| Formula | Space group | Functional | Bulk modulus [GPa] |
|---|---|---|---|
| double perovskite La2FeCoO6 | R-3 | PET-OMat-S (machine-learned potential) | 157 |